Computed values

[r2SCAN+rVV10] single-layer PtS2 contacted by In(001): change of vacuum level on adding the sheet = 1.047 eV